Relaxed structures from a DFT study of the ligand transfer F* + Ga(NMe2)3 → NMe2* + GaF(NMe2)2, which hands NMe2 to a top Si atom (originally bonded to 3 O and 1 F) on amorphous SiO2 with 4.1 F per nm²

They can include metastable forms and reference structures, such as a clean host or a free molecule. Learned potentials proposed many of the starting structures, and made any amorphous part.

A slab (C6F6GaH24N3O54Si29), relaxed in r2SCAN+rVV10 with the first 43 atoms held:
123
Lattice="12.0481 0 0 -0.1842 12.0409 0 0 0 27.5" pbc="T T F"
H 6.495 8.504 6
H 1.397 2.37 6.221
H 5.891 4.253 6.189
H 11.44 11.547 6.235
O 0.269 11.591 6.618
O 0.771 2.226 6.933
O 8.161 3.645 7.092
H 10.633 4.226 7.212
Si 6.606 3.958 7.436
Si 6.571 8.685 7.449
Si 0.771 0.764 7.654
O 7.192 10.182 7.743
H 2.94 4.14 7.884
Si 9.444 3.98 8.027
O 5.941 2.668 8.148
O 7.549 7.546 8.092
O 5.076 8.57 8.086
O 2.237 0.405 8.21
O 6.488 5.182 8.481
O 9.145 0.083 8.704
O 11.695 0.874 8.784
O 9.067 5.368 8.81
O 3.884 10.753 8.875
O 9.703 2.679 8.951
Si 7.654 6.183 8.968
Si 7.948 10.878 9
Si 3.326 0.06 9.347
Si 10.2 1.178 9.301
Si 2.994 4.342 9.335
Si 4.285 9.267 9.312
Si 5.335 2.545 9.649
O 8.806 9.659 9.647
O 4.435 1.199 9.654
O 2.707 5.875 9.705
O 2.968 8.441 9.835
O 4.384 3.811 9.963
O 1.833 3.47 10.075
O 6.863 11.426 10.101
O 7.36 6.45 10.524
O 5.329 9.28 10.562
Si 2.962 7.071 10.73
O 2.308 11.819 10.685
O 6.532 2.605 10.753
O 10.301 1.103 10.918
Si 9.243 9.623 11.223
O 11.587 3.339 11.383
O 4.441 6.918 11.376
Si 1.153 3.298 11.523
O 8.936 3.232 11.64
O 9.225 8.067 11.61
O 10.685 10.263 11.569
Si 7.02 11.507 11.711
O 1.751 7.096 11.805
Si 10.341 2.443 11.852
Si 7.987 7.061 11.884
Si 5.261 8.244 11.852
Si 7.548 2.474 11.972
O 7.841 0.887 12.121
O 1.641 1.891 12.133
O 8.097 10.37 12.108
Si 2.118 0.346 12.163
O 1.55 4.556 12.463
O 6.698 7.849 12.484
O 5.615 11.339 12.479
O 11.457 6.138 12.72
O 0.698 11.505 12.735
Si 1.032 6.048 12.82
O 8.699 5.994 12.869
O 4.337 8.857 13.017
Si 11.35 10.733 12.985
O 3.439 0.286 13.106
O 10.467 2.071 13.412
O 7.013 2.938 13.425
Si 10.124 6.087 13.653
Si 4.68 11.859 13.712
O 10.255 11.58 13.829
O 11.637 9.402 13.864
O 1.505 6.4 14.321
H 3.342 4.447 14.445
Si 9.968 0.946 14.458
O 5.694 0.955 14.498
F 10.196 4.77 14.511
O 10.129 7.366 14.637
Si 4.158 9.119 14.594
Si 6.993 1.894 14.679
H 1.034 3.187 14.724
O 8.383 1.054 14.78
O 4.399 10.694 14.799
H 4.115 2.915 14.86
H 1.971 1.743 15.142
Si 11.067 8.582 15.132
O 2.69 8.671 15.062
C 3.661 3.819 15.292
F 5.223 8.303 15.411
Si 1.717 7.467 15.506
C 1.548 2.674 15.556
F 10.72 1.164 15.817
H 4.442 4.358 15.832
F 6.825 2.715 15.999
O 0.29 8.049 15.97
F 10.203 9.501 16.059
N 2.571 3.479 16.171
H 0.789 2.394 16.286
H 11.932 4.686 16.469
F 2.379 6.736 16.73
C 11.602 4.752 17.509
H 10.763 4.05 17.631
H 11.2 5.766 17.669
Ga 2.343 4.233 17.816
H 5.011 3.165 17.952
H 5.77 4.751 18.175
N 0.642 4.456 18.408
C 5.079 4.02 18.626
N 3.771 4.577 18.878
H 4.427 6.51 19.445
H 5.543 3.672 19.56
C 0.279 4.557 19.801
C 3.79 5.685 19.803
H 11.5 3.875 20.046
H 2.785 6.085 19.951
H -0.047 5.573 20.075
H 1.125 4.291 20.438
H 4.179 5.379 20.785

A slab (C6F6GaH24N3O54Si29), relaxed in r2SCAN+rVV10 with the first 43 atoms held:
123
Lattice="12.0481 0 0 -0.1842 12.0409 0 0 0 27.5" pbc="T T F"
H 6.495 8.504 6
H 1.397 2.37 6.221
H 5.891 4.253 6.189
H 11.44 11.547 6.235
O 0.269 11.591 6.618
O 0.771 2.226 6.933
O 8.161 3.645 7.092
H 10.633 4.226 7.212
Si 6.606 3.958 7.436
Si 6.571 8.685 7.449
Si 0.771 0.764 7.654
O 7.192 10.182 7.743
H 2.94 4.14 7.884
Si 9.444 3.98 8.027
O 5.941 2.668 8.148
O 7.549 7.546 8.092
O 5.076 8.57 8.086
O 2.237 0.405 8.21
O 6.488 5.182 8.481
O 9.145 0.083 8.704
O 11.695 0.874 8.784
O 9.067 5.368 8.81
O 3.884 10.753 8.875
O 9.703 2.679 8.951
Si 7.654 6.183 8.968
Si 7.948 10.878 9
Si 3.326 0.06 9.347
Si 10.2 1.178 9.301
Si 2.994 4.342 9.335
Si 4.285 9.267 9.312
Si 5.335 2.545 9.649
O 8.806 9.659 9.647
O 4.435 1.199 9.654
O 2.707 5.875 9.705
O 2.968 8.441 9.835
O 4.384 3.811 9.963
O 1.833 3.47 10.075
O 6.863 11.426 10.101
O 7.36 6.45 10.524
O 5.329 9.28 10.562
Si 2.962 7.071 10.73
O 2.308 11.819 10.685
O 6.532 2.605 10.753
O 10.301 1.104 10.918
Si 9.24 9.623 11.224
O 11.581 3.344 11.376
O 4.44 6.92 11.379
Si 1.147 3.299 11.52
O 8.934 3.235 11.638
O 9.224 8.066 11.608
O 10.682 10.262 11.572
Si 7.019 11.509 11.71
Si 10.337 2.445 11.85
O 1.748 7.086 11.802
Si 7.987 7.061 11.886
Si 5.259 8.246 11.856
Si 7.548 2.475 11.972
O 7.843 0.888 12.121
O 1.627 1.892 12.134
O 8.093 10.37 12.108
Si 2.113 0.35 12.159
O 1.546 4.542 12.475
O 6.697 7.848 12.485
O 5.61 11.351 12.474
O 11.465 6.147 12.749
O 0.694 11.512 12.73
Si 1.041 6.04 12.827
O 8.704 6.002 12.879
O 4.338 8.86 13.022
Si 11.352 10.734 12.985
O 3.432 0.305 13.103
O 10.462 2.071 13.409
O 7.015 2.94 13.425
Si 10.124 6.112 13.671
Si 4.672 11.871 13.704
O 10.254 11.577 13.83
O 11.668 9.407 13.859
O 1.549 6.373 14.317
Si 9.965 0.945 14.457
O 5.677 0.972 14.493
F 10.196 4.812 14.556
O 10.118 7.408 14.636
Si 4.164 9.126 14.601
Si 6.989 1.896 14.679
O 8.379 1.057 14.781
O 4.38 10.705 14.784
O 2.717 8.635 15.082
Si 11.101 8.591 15.131
F 5.261 8.314 15.389
Si 1.746 7.427 15.518
F 10.727 1.17 15.809
H 7.604 9.912 15.792
F 6.81 2.715 15.999
O 0.308 8.008 15.955
F 10.293 9.542 16.076
H 6.451 11.078 16.459
F 2.368 6.66 16.733
C 7.299 10.44 16.714
H 8.139 11.088 17.002
H 3.955 0.186 17.068
H 1.965 10.42 17.209
H 8.398 8.033 17.351
H 6.279 6.492 17.645
N 6.953 9.533 17.78
H 4.783 5.575 17.859
N 3.921 10.333 17.998
C 4.164 11.758 17.983
H 5.232 11.973 18.042
H 2.363 8.934 18.092
C 2.514 10.014 18.073
C 8.049 8.678 18.175
Ga 5.239 9.092 18.199
C 5.495 6.247 18.362
H 8.912 9.274 18.502
H 3.865 0.214 18.836
N 4.842 7.443 18.841
H 7.751 8.033 19.003
H 2.044 10.434 18.975
H 5.954 5.677 19.184
H 2.977 6.564 19.326
C 3.776 7.173 19.775
H 3.331 8.102 20.136
H 4.148 6.624 20.652

A slab (C6F6GaH24N3O54Si29), relaxed in r2SCAN+rVV10 with the first 43 atoms held:
123
Lattice="12.0481 0 0 -0.1842 12.0409 0 0 0 27.5" pbc="T T F"
H 6.495 8.504 6
H 1.397 2.37 6.221
H 5.891 4.253 6.189
H 11.44 11.547 6.235
O 0.269 11.591 6.618
O 0.771 2.226 6.933
O 8.161 3.645 7.092
H 10.633 4.226 7.212
Si 6.606 3.958 7.436
Si 6.571 8.685 7.449
Si 0.771 0.764 7.654
O 7.192 10.182 7.743
H 2.94 4.14 7.884
Si 9.444 3.98 8.027
O 5.941 2.668 8.148
O 7.549 7.546 8.092
O 5.076 8.57 8.086
O 2.237 0.405 8.21
O 6.488 5.182 8.481
O 9.145 0.083 8.704
O 11.695 0.874 8.784
O 9.067 5.368 8.81
O 3.884 10.753 8.875
O 9.703 2.679 8.951
Si 7.654 6.183 8.968
Si 7.948 10.878 9
Si 3.326 0.06 9.347
Si 10.2 1.178 9.301
Si 2.994 4.342 9.335
Si 4.285 9.267 9.312
Si 5.335 2.545 9.649
O 8.806 9.659 9.647
O 4.435 1.199 9.654
O 2.707 5.875 9.705
O 2.968 8.441 9.835
O 4.384 3.811 9.963
O 1.833 3.47 10.075
O 6.863 11.426 10.101
O 7.36 6.45 10.524
O 5.329 9.28 10.562
Si 2.962 7.071 10.73
O 2.308 11.819 10.685
O 6.532 2.605 10.753
O 10.31 1.105 10.918
Si 9.244 9.622 11.222
O 11.594 3.34 11.4
O 4.437 6.923 11.385
Si 1.161 3.297 11.529
O 8.945 3.236 11.632
O 9.226 8.066 11.608
O 10.693 10.252 11.56
Si 7.026 11.513 11.71
O 1.745 7.086 11.798
Si 10.345 2.441 11.856
Si 7.988 7.062 11.883
Si 5.262 8.248 11.855
Si 7.557 2.478 11.964
O 7.858 0.892 12.107
O 1.643 1.888 12.142
O 8.1 10.373 12.106
Si 2.118 0.342 12.164
O 1.571 4.544 12.477
O 6.699 7.849 12.484
O 5.624 11.364 12.488
O 0.696 11.501 12.733
Si 1.053 6.037 12.833
O 11.475 6.122 12.761
O 8.706 5.997 12.865
O 4.347 8.875 13.019
Si 11.353 10.72 12.978
O 3.434 0.283 13.112
O 10.454 2.059 13.416
O 7.028 2.942 13.418
Si 10.122 6.088 13.665
Si 4.683 11.88 13.718
O 10.245 11.561 13.808
O 11.647 9.395 13.862
O 1.571 6.4 14.315
Si 9.951 0.919 14.447
O 5.669 1 14.499
F 10.154 4.774 14.528
O 10.122 7.374 14.64
Si 4.158 9.14 14.594
Si 6.997 1.902 14.673
O 8.364 1.025 14.762
O 4.419 10.712 14.806
H 0.195 3.602 15.048
O 2.679 8.711 15.047
Si 11.08 8.575 15.133
H 1.919 3.696 15.444
F 5.207 8.31 15.419
Si 1.744 7.476 15.496
F 10.696 1.109 15.812
C 0.943 3.384 15.823
H 0.961 2.287 15.941
F 6.874 2.734 15.991
O 0.303 8.022 15.96
F 10.235 9.501 16.071
H 4.248 2.872 16.228
F 2.455 6.775 16.711
H 10.574 3.999 16.867
N 0.627 4.085 17.049
H 5.266 5.066 17.131
H 3.027 2.091 17.249
C 3.92 2.718 17.27
C 11.368 3.743 17.581
H 4.715 2.15 17.772
H 11.27 2.671 17.804
N 3.658 3.957 17.96
C 4.831 4.789 18.105
Ga 1.973 4.606 18.178
H 11.181 4.293 18.505
H 4.584 5.713 18.631
H 11.946 6.526 18.581
H 5.618 4.274 18.674
H 0.928 7.725 19.375
C 0.521 6.704 19.46
N 1.567 5.714 19.555
H 11.917 6.689 20.345
H 2.967 6.906 20.617
H 3.221 5.153 20.708
C 2.457 5.93 20.67
H 1.909 5.906 21.623

A slab (C2F5H12NO54Si29), relaxed in r2SCAN+rVV10 with the first 43 atoms held:
103
Lattice="12.0481 0 0 -0.1842 12.0409 0 0 0 27.5" pbc="T T F"
H 6.495 8.504 6
H 1.397 2.37 6.221
H 5.891 4.253 6.189
H 11.44 11.547 6.235
O 0.269 11.591 6.618
O 0.771 2.226 6.933
O 8.161 3.645 7.092
H 10.633 4.226 7.212
Si 6.606 3.958 7.436
Si 6.571 8.685 7.449
Si 0.771 0.764 7.654
O 7.192 10.182 7.743
H 2.94 4.14 7.884
Si 9.444 3.98 8.027
O 5.941 2.668 8.148
O 7.549 7.546 8.092
O 5.076 8.57 8.086
O 2.237 0.405 8.21
O 6.488 5.182 8.481
O 9.145 0.083 8.704
O 11.695 0.874 8.784
O 9.067 5.368 8.81
O 3.884 10.753 8.875
O 9.703 2.679 8.951
Si 7.654 6.183 8.968
Si 7.948 10.878 9
Si 3.326 0.06 9.347
Si 10.2 1.178 9.301
Si 2.994 4.342 9.335
Si 4.285 9.267 9.312
Si 5.335 2.545 9.649
O 8.806 9.659 9.647
O 4.435 1.199 9.654
O 2.707 5.875 9.705
O 2.968 8.441 9.835
O 4.384 3.811 9.963
O 1.833 3.47 10.075
O 6.863 11.426 10.101
O 7.36 6.45 10.524
O 5.329 9.28 10.562
Si 2.962 7.071 10.73
O 2.308 11.819 10.685
O 6.532 2.605 10.753
O 10.3 1.103 10.918
Si 9.24 9.623 11.225
O 11.586 3.339 11.377
O 4.44 6.92 11.379
Si 1.152 3.3 11.523
O 8.936 3.235 11.633
O 9.223 8.067 11.609
O 10.68 10.265 11.574
Si 7.018 11.508 11.71
Si 10.34 2.445 11.847
O 1.749 7.087 11.799
Si 7.987 7.06 11.886
Si 5.259 8.246 11.856
Si 7.55 2.476 11.969
O 7.842 0.888 12.123
O 1.637 1.892 12.139
O 8.092 10.37 12.108
Si 2.113 0.347 12.161
O 1.551 4.543 12.479
O 6.696 7.847 12.485
O 5.611 11.35 12.478
O 11.459 6.13 12.707
O 0.689 11.514 12.731
Si 1.035 6.044 12.823
O 8.703 5.999 12.876
O 4.337 8.86 13.022
Si 11.348 10.732 12.99
O 3.43 0.293 13.108
O 10.458 2.075 13.408
O 7.019 2.944 13.422
Si 10.135 6.095 13.652
Si 4.673 11.866 13.709
O 10.251 11.581 13.833
O 11.654 9.408 13.865
O 1.51 6.388 14.315
Si 9.963 0.949 14.455
O 5.675 0.977 14.49
F 10.209 4.783 14.521
O 10.152 7.374 14.633
Si 4.143 9.125 14.598
Si 6.988 1.899 14.673
O 8.378 1.061 14.788
O 4.397 10.703 14.798
Si 11.117 8.57 15.138
O 2.68 8.689 15.078
F 5.226 8.329 15.419
Si 1.786 7.405 15.55
F 10.727 1.182 15.806
F 6.803 2.724 15.991
O 0.331 8.023 15.965
H 2.012 4.656 16.09
F 10.255 9.488 16.075
N 2.574 6.564 16.765
C 2.463 5.128 16.961
H 3.457 4.693 17.108
H 3.261 8.322 17.699
H 1.853 4.888 17.84
C 3.204 7.249 17.882
H 4.223 6.879 18.03
H 2.642 7.094 18.812

A slab (C6F6GaH24N3O54Si29), relaxed in r2SCAN+rVV10 with the first 43 atoms held:
123
Lattice="12.0481 0 0 -0.1842 12.0409 0 0 0 27.5" pbc="T T F"
H 6.495 8.504 6
H 1.397 2.37 6.221
H 5.891 4.253 6.189
H 11.44 11.547 6.235
O 0.269 11.591 6.618
O 0.771 2.226 6.933
O 8.161 3.645 7.092
H 10.633 4.226 7.212
Si 6.606 3.958 7.436
Si 6.571 8.685 7.449
Si 0.771 0.764 7.654
O 7.192 10.182 7.743
H 2.94 4.14 7.884
Si 9.444 3.98 8.027
O 5.941 2.668 8.148
O 7.549 7.546 8.092
O 5.076 8.57 8.086
O 2.237 0.405 8.21
O 6.488 5.182 8.481
O 9.145 0.083 8.704
O 11.695 0.874 8.784
O 9.067 5.368 8.81
O 3.884 10.753 8.875
O 9.703 2.679 8.951
Si 7.654 6.183 8.968
Si 7.948 10.878 9
Si 3.326 0.06 9.347
Si 10.2 1.178 9.301
Si 2.994 4.342 9.335
Si 4.285 9.267 9.312
Si 5.335 2.545 9.649
O 8.806 9.659 9.647
O 4.435 1.199 9.654
O 2.707 5.875 9.705
O 2.968 8.441 9.835
O 4.384 3.811 9.963
O 1.833 3.47 10.075
O 6.863 11.426 10.101
O 7.36 6.45 10.524
O 5.329 9.28 10.562
Si 2.962 7.071 10.73
O 2.308 11.819 10.685
O 6.532 2.605 10.753
O 10.301 1.103 10.918
Si 9.243 9.623 11.223
O 11.587 3.339 11.382
O 4.441 6.918 11.376
Si 1.153 3.298 11.523
O 8.936 3.232 11.641
O 9.224 8.066 11.61
O 10.685 10.263 11.57
Si 7.02 11.506 11.711
O 1.751 7.096 11.805
Si 10.341 2.443 11.852
Si 7.986 7.061 11.885
Si 5.26 8.244 11.852
Si 7.547 2.474 11.972
O 7.841 0.886 12.12
O 1.64 1.89 12.133
O 8.097 10.37 12.108
Si 2.119 0.346 12.163
O 1.55 4.555 12.464
O 6.697 7.849 12.484
O 5.615 11.339 12.48
O 11.456 6.138 12.717
O 0.698 11.505 12.735
Si 1.031 6.047 12.819
O 8.699 5.996 12.871
O 4.335 8.857 13.016
Si 11.351 10.732 12.986
O 3.44 0.287 13.106
O 10.467 2.071 13.412
O 7.012 2.936 13.426
Si 10.124 6.088 13.653
Si 4.68 11.858 13.713
O 10.257 11.58 13.83
O 11.64 9.402 13.864
O 1.501 6.399 14.321
Si 9.968 0.946 14.458
O 5.694 0.953 14.5
H 3.347 4.483 14.458
F 10.197 4.77 14.511
O 10.132 7.365 14.638
Si 4.161 9.117 14.594
Si 6.994 1.892 14.679
H 1.041 3.191 14.727
O 8.383 1.053 14.78
H 4.122 2.942 14.831
O 4.397 10.693 14.799
H 1.997 1.751 15.112
Si 11.07 8.581 15.133
O 2.697 8.663 15.069
C 3.671 3.835 15.288
F 5.233 8.305 15.406
C 1.567 2.67 15.545
Si 1.718 7.462 15.509
F 10.721 1.166 15.816
H 4.456 4.361 15.836
F 6.827 2.714 16
O 0.293 8.049 15.972
F 10.205 9.5 16.061
N 2.587 3.473 16.167
H 0.817 2.369 16.277
H 11.952 4.677 16.469
F 2.374 6.724 16.732
C 11.617 4.733 17.506
H 10.782 4.025 17.618
H 11.209 5.743 17.673
Ga 2.355 4.203 17.823
H 5.002 3.117 17.912
H 5.824 4.636 18.305
N 0.653 4.434 18.409
C 5.076 3.909 18.658
N 3.785 4.514 18.887
H 5.472 3.461 19.582
H 4.502 6.357 19.64
C 0.28 4.506 19.801
C 3.805 5.544 19.898
H 11.508 3.81 20.029
H 2.815 5.986 20.02
H -0.06 5.513 20.09
H 1.125 4.241 20.439
H 4.12 5.145 20.874

A slab (C6F6GaH24N3O54Si29), relaxed in r2SCAN+rVV10 with the first 43 atoms held:
123
Lattice="12.0481 0 0 -0.1842 12.0409 0 0 0 27.5" pbc="T T F"
H 6.495 8.504 6
H 1.397 2.37 6.221
H 5.891 4.253 6.189
H 11.44 11.547 6.235
O 0.269 11.591 6.618
O 0.771 2.226 6.933
O 8.161 3.645 7.092
H 10.633 4.226 7.212
Si 6.606 3.958 7.436
Si 6.571 8.685 7.449
Si 0.771 0.764 7.654
O 7.192 10.182 7.743
H 2.94 4.14 7.884
Si 9.444 3.98 8.027
O 5.941 2.668 8.148
O 7.549 7.546 8.092
O 5.076 8.57 8.086
O 2.237 0.405 8.21
O 6.488 5.182 8.481
O 9.145 0.083 8.704
O 11.695 0.874 8.784
O 9.067 5.368 8.81
O 3.884 10.753 8.875
O 9.703 2.679 8.951
Si 7.654 6.183 8.968
Si 7.948 10.878 9
Si 3.326 0.06 9.347
Si 10.2 1.178 9.301
Si 2.994 4.342 9.335
Si 4.285 9.267 9.312
Si 5.335 2.545 9.649
O 8.806 9.659 9.647
O 4.435 1.199 9.654
O 2.707 5.875 9.705
O 2.968 8.441 9.835
O 4.384 3.811 9.963
O 1.833 3.47 10.075
O 6.863 11.426 10.101
O 7.36 6.45 10.524
O 5.329 9.28 10.562
Si 2.962 7.071 10.73
O 2.308 11.819 10.685
O 6.532 2.605 10.753
O 10.304 1.104 10.919
Si 9.238 9.623 11.224
O 11.584 3.343 11.389
O 4.441 6.919 11.377
Si 1.151 3.298 11.522
O 8.937 3.232 11.64
O 9.225 8.066 11.609
O 10.681 10.261 11.568
Si 7.015 11.508 11.711
O 1.754 7.096 11.806
Si 10.34 2.442 11.856
Si 7.99 7.058 11.885
Si 5.263 8.243 11.853
Si 7.549 2.474 11.971
O 7.842 0.886 12.121
O 1.629 1.888 12.131
O 8.09 10.368 12.107
Si 2.11 0.344 12.162
O 1.559 4.551 12.462
O 6.699 7.844 12.484
O 5.608 11.35 12.48
O 11.473 6.145 12.728
O 0.689 11.504 12.733
Si 1.047 6.043 12.824
O 8.709 5.995 12.868
O 4.344 8.858 13.022
Si 11.343 10.729 12.986
O 3.426 0.29 13.11
O 10.461 2.064 13.416
O 7.015 2.942 13.423
Si 10.135 6.086 13.652
Si 4.67 11.869 13.713
O 10.24 11.571 13.823
O 11.636 9.4 13.864
O 1.545 6.383 14.319
Si 9.955 0.936 14.457
O 5.675 0.976 14.492
F 10.21 4.758 14.494
H 2.214 3.193 14.644
O 10.138 7.358 14.644
Si 4.179 9.121 14.6
Si 6.984 1.901 14.677
O 8.371 1.056 14.783
O 4.394 10.702 14.799
O 2.729 8.643 15.092
Si 11.084 8.571 15.136
H 1.15 1.882 15.18
H 0.607 3.565 15.3
C 1.475 2.91 15.411
F 5.277 8.334 15.403
Si 1.742 7.441 15.515
F 10.709 1.134 15.818
F 6.807 2.726 15.995
O 0.316 8.039 15.957
F 10.226 9.484 16.076
H 4.008 2.427 16.236
H 2.93 1.098 16.693
N 2.029 2.999 16.736
F 2.384 6.689 16.736
C 3.181 2.149 16.909
H 11.039 3.193 17.076
H 9.986 4.615 17.05
C 10.744 4.08 17.637
H 3.551 2.196 17.934
N 11.891 4.928 17.897
Ga 1.534 4.242 17.971
H 4.397 4.442 18.008
H 10.817 6.727 18.07
H 10.256 3.744 18.565
C 11.535 6.118 18.638
H 0.367 6.736 18.827
C 4.137 4.869 18.978
H 4.422 5.933 18.956
N 2.731 4.696 19.26
H 11.062 5.891 19.607
H 4.762 4.381 19.739
C 2.336 5.285 20.517
H 2.527 6.37 20.552
H 1.273 5.125 20.704
H 2.89 4.834 21.353

A slab (C6F6GaH24N3O54Si29), relaxed in r2SCAN+rVV10 with the first 43 atoms held:
123
Lattice="12.0481 0 0 -0.1842 12.0409 0 0 0 27.5" pbc="T T F"
H 6.495 8.504 6
H 1.397 2.37 6.221
H 5.891 4.253 6.189
H 11.44 11.547 6.235
O 0.269 11.591 6.618
O 0.771 2.226 6.933
O 8.161 3.645 7.092
H 10.633 4.226 7.212
Si 6.606 3.958 7.436
Si 6.571 8.685 7.449
Si 0.771 0.764 7.654
O 7.192 10.182 7.743
H 2.94 4.14 7.884
Si 9.444 3.98 8.027
O 5.941 2.668 8.148
O 7.549 7.546 8.092
O 5.076 8.57 8.086
O 2.237 0.405 8.21
O 6.488 5.182 8.481
O 9.145 0.083 8.704
O 11.695 0.874 8.784
O 9.067 5.368 8.81
O 3.884 10.753 8.875
O 9.703 2.679 8.951
Si 7.654 6.183 8.968
Si 7.948 10.878 9
Si 3.326 0.06 9.347
Si 10.2 1.178 9.301
Si 2.994 4.342 9.335
Si 4.285 9.267 9.312
Si 5.335 2.545 9.649
O 8.806 9.659 9.647
O 4.435 1.199 9.654
O 2.707 5.875 9.705
O 2.968 8.441 9.835
O 4.384 3.811 9.963
O 1.833 3.47 10.075
O 6.863 11.426 10.101
O 7.36 6.45 10.524
O 5.329 9.28 10.562
Si 2.962 7.071 10.73
O 2.308 11.819 10.685
O 6.532 2.605 10.753
O 10.309 1.104 10.918
Si 9.245 9.622 11.222
O 11.594 3.339 11.399
O 4.437 6.923 11.385
Si 1.162 3.297 11.529
O 8.945 3.236 11.633
O 9.226 8.066 11.607
O 10.693 10.251 11.561
Si 7.026 11.513 11.71
O 1.744 7.086 11.797
Si 10.345 2.44 11.856
Si 7.988 7.062 11.884
Si 5.261 8.248 11.855
Si 7.557 2.478 11.965
O 7.857 0.892 12.108
O 1.645 1.888 12.142
O 8.101 10.373 12.106
Si 2.119 0.342 12.165
O 1.571 4.544 12.477
O 6.698 7.85 12.484
O 5.624 11.362 12.487
O 0.697 11.502 12.733
Si 1.053 6.037 12.833
O 11.475 6.122 12.764
O 8.704 6 12.868
O 4.344 8.875 13.018
Si 11.354 10.72 12.979
O 3.435 0.281 13.113
O 10.454 2.058 13.416
O 7.029 2.942 13.419
Si 10.121 6.09 13.667
Si 4.684 11.878 13.718
O 10.246 11.56 13.809
O 11.65 9.395 13.862
O 1.574 6.4 14.314
Si 9.952 0.919 14.447
O 5.67 0.998 14.498
F 10.15 4.776 14.532
O 10.123 7.376 14.642
Si 4.163 9.137 14.594
Si 6.998 1.901 14.673
O 8.366 1.025 14.763
O 4.423 10.709 14.806
H 0.192 3.628 15.052
Si 11.084 8.575 15.134
O 2.686 8.707 15.053
H 1.918 3.714 15.441
F 5.217 8.307 15.411
Si 1.747 7.473 15.498
F 10.697 1.111 15.813
C 0.943 3.401 15.821
H 0.958 2.303 15.928
F 6.874 2.732 15.992
O 0.306 8.02 15.96
F 10.24 9.503 16.072
H 4.235 2.853 16.203
F 2.456 6.767 16.71
H 10.581 4.006 16.883
N 0.634 4.091 17.055
H 5.301 5.016 17.113
H 3.006 2.088 17.227
C 3.908 2.702 17.246
C 11.378 3.745 17.591
H 4.697 2.121 17.745
H 11.281 2.671 17.805
N 3.667 3.944 17.938
C 4.853 4.756 18.086
Ga 1.989 4.604 18.176
H 11.194 4.287 18.52
H 4.618 5.689 18.601
H -0.075 6.524 18.6
H 5.627 4.232 18.666
H 0.953 7.72 19.4
C 0.551 6.696 19.478
N 1.602 5.711 19.558
H -0.097 6.671 20.366
H 3 6.902 20.623
H 3.27 5.15 20.691
C 2.499 5.921 20.67
H 1.959 5.881 21.627

A slab (C2F5H12NO54Si29), relaxed in r2SCAN+rVV10 with the first 43 atoms held:
103
Lattice="12.0481 0 0 -0.1842 12.0409 0 0 0 27.5" pbc="T T F"
H 6.495 8.504 6
H 1.397 2.37 6.221
H 5.891 4.253 6.189
H 11.44 11.547 6.235
O 0.269 11.591 6.618
O 0.771 2.226 6.933
O 8.161 3.645 7.092
H 10.633 4.226 7.212
Si 6.606 3.958 7.436
Si 6.571 8.685 7.449
Si 0.771 0.764 7.654
O 7.192 10.182 7.743
H 2.94 4.14 7.884
Si 9.444 3.98 8.027
O 5.941 2.668 8.148
O 7.549 7.546 8.092
O 5.076 8.57 8.086
O 2.237 0.405 8.21
O 6.488 5.182 8.481
O 9.145 0.083 8.704
O 11.695 0.874 8.784
O 9.067 5.368 8.81
O 3.884 10.753 8.875
O 9.703 2.679 8.951
Si 7.654 6.183 8.968
Si 7.948 10.878 9
Si 3.326 0.06 9.347
Si 10.2 1.178 9.301
Si 2.994 4.342 9.335
Si 4.285 9.267 9.312
Si 5.335 2.545 9.649
O 8.806 9.659 9.647
O 4.435 1.199 9.654
O 2.707 5.875 9.705
O 2.968 8.441 9.835
O 4.384 3.811 9.963
O 1.833 3.47 10.075
O 6.863 11.426 10.101
O 7.36 6.45 10.524
O 5.329 9.28 10.562
Si 2.962 7.071 10.73
O 2.308 11.819 10.685
O 6.532 2.605 10.753
O 10.3 1.103 10.918
Si 9.24 9.623 11.224
O 11.588 3.339 11.378
O 4.441 6.919 11.376
Si 1.154 3.301 11.524
O 8.936 3.235 11.633
O 9.224 8.066 11.608
O 10.68 10.266 11.571
Si 7.018 11.507 11.71
Si 10.34 2.446 11.847
O 1.75 7.089 11.8
Si 7.988 7.06 11.886
Si 5.259 8.245 11.855
Si 7.55 2.475 11.969
O 7.841 0.887 12.123
O 1.64 1.894 12.139
O 8.092 10.369 12.108
Si 2.114 0.348 12.161
O 1.551 4.545 12.48
O 6.697 7.847 12.484
O 5.611 11.347 12.479
O 11.459 6.13 12.705
O 0.689 11.516 12.73
Si 1.035 6.046 12.825
O 8.704 5.998 12.875
O 4.337 8.856 13.023
Si 11.349 10.733 12.986
O 3.43 0.289 13.11
O 10.459 2.075 13.408
O 7.019 2.941 13.423
Si 10.136 6.096 13.65
Si 4.674 11.862 13.71
O 10.253 11.581 13.832
O 11.656 9.409 13.859
O 1.504 6.394 14.317
Si 9.964 0.948 14.454
O 5.676 0.973 14.491
F 10.212 4.786 14.522
O 10.151 7.377 14.629
Si 4.162 9.117 14.602
Si 6.989 1.895 14.672
O 8.379 1.057 14.787
O 4.397 10.699 14.798
Si 11.117 8.573 15.132
O 2.715 8.66 15.111
F 5.267 8.335 15.407
Si 1.785 7.399 15.562
F 10.728 1.182 15.806
F 6.808 2.718 15.993
O 0.33 8.029 15.96
F 10.253 9.493 16.067
H 1.623 4.714 16.257
N 2.531 6.536 16.79
C 2.156 5.163 17.094
H 3.052 4.563 17.284
H 3.528 8.202 17.604
C 3.277 7.173 17.862
H 1.516 5.107 17.983
H 4.214 6.636 18.041
H 2.705 7.186 18.798
